At the B3LYP level, Al₂InN₄Sc in #160 shows a calculated minimum vertical band gap of 4.070 eV.